| Compound | System | Method | Remark | Weakest principal phosphorus-31 hyperfine coupling [MHz] | Middle principal phosphorus-31 HFC value by magnitude [MHz] | ³¹P A-tensor principal component of greatest magnitude [MHz] |
|---|---|---|---|---|---|---|
| GaP | Ga on the P site (GaP), charge +1, spin 3/2, about Td symmetry, nucleus: P with 4 Ga at 2.36 Å, 6.68 Å from the atom with the most spin, mean of 12 alike | HSE06 | the ground state is unsure; the isotropic part lacks core polarization | 0.25 | -0.83 | -1.08 |